Calculations on Hf substituting for Nb (site 2 of 2) in TaNb5Ir2 in P-4m2 (1 in 20) with HISS yield a density of states within about 0.4 eV of the Fermi energy of 0.379 states/eV per atom.

With r2SCAN, we obtain for a neutral germanium-site vacancy in Sr5Ge2Sb in Fmmm (32 atoms/cell) a density of states within about 0.4 eV of the Fermi energy of 0.393 states/eV per atom.

Calculations on Ti substituting for Sc in ScNb2Al in P4/mmm (1 in 8) with BEEF-vdW yield a density of states within about 0.4 eV of the Fermi energy of 0.904 states/eV per atom.

Calculations on NbPd3 in Pmmn with optB88-vdW yield a density of states within about 0.4 eV of the Fermi energy of 0.607 states/eV per atom.

Calculations on a neutral Zr vacancy (next to 3 Hf, 12 Zn and 1 Zr) in HfZr3Zn8 in P3m1 (36-atom cell) with optB88-vdW yield a density of states within about 0.4 eV of the Fermi energy of 0.866 states/eV per atom.

Calculations on a neutral Si vacancy (site 1 of 3) in La2Pt3GaSi4 in P-4m2 (30-atom cell) with PBEsol yield a density of states within about 0.4 eV of the Fermi energy of 0.391 states/eV per atom.

With HSEsol, we obtain for rhombohedral LaCuO3 a density of states within about 0.4 eV of the Fermi energy of 0.190 states/eV per atom.

Calculations on Ta5Nb in R-3m with LDA (VWN) yield a density of states within about 0.4 eV of the Fermi energy of 1.008 states/eV per atom.

Calculations on Ba4Ti4P7N in I-42m with r2SCAN yield a density of states within about 0.4 eV of the Fermi energy of 0.154 states/eV per atom and a ΔE_mix vs. P4/nmm BaTiN2 and P4/nmm BaTiP2 of 45.84 meV per atom.

Calculations on Sr2MgAg4Ga3 in P-4m2 with TM yield a density of states within about 0.4 eV of the Fermi energy of 0.517 states/eV per atom.

With N12, we obtain for Ca2Pt4Zn3Ga in P-4m2 a density of states within about 0.4 eV of the Fermi energy of 0.326 states/eV per atom.

With HISS, we obtain for a neutral tantalum-on-copper antisite defect in Ta5Cu4Ge4 in P-1 (26 atoms/cell) a density of states within about 0.4 eV of the Fermi energy of 0.261 states/eV per atom.

Calculations on a cobalt-on-platinum substitution in Cr3Si-type V3Pt (sublattice concentration 1/8) with HSE12s yield a density of states within about 0.4 eV of the Fermi energy of 0.736 states/eV per atom.

With r2SCAN, we obtain for Ge6C in C2/m a density of states within about 0.4 eV of the Fermi energy of 0.054 states/eV per atom.

With M11-L, we obtain for a cobalt-on-ruthenium substitution in L12 NbRu3 (16.7% Co doping) a density of states within about 0.4 eV of the Fermi energy of 1.048 states/eV per atom.

With BEEF-vdW, we obtain for a neutral gallium-on-nitrogen antisite defect (site 1 of 2) in Hf5Ga2N3 in R-3m (40 atoms/cell) a density of states within about 0.4 eV of the Fermi energy of 0.361 states/eV per atom.